In2BiTe3 (space group P-3m1), (10-10) surface, 11.5 Å thick by GGA-PBEsol (remark: doubtful) -> DOS near E_F (about ±0.2 eV) 0.243 states/eV per atom
InGa3C3 (space group P-6m2), (11-20) surface, 6.9 Å thick by GGA-PBEsol -> DOS near E_F (about ±0.2 eV) 0.266 states/eV per atom